compound	symmetry	functional	isochoric specific heat at 298 K [J/(g K)]
Cs₂HfI₆	Fm3̄m, no. 225	r2SCAN+rVV10	0.184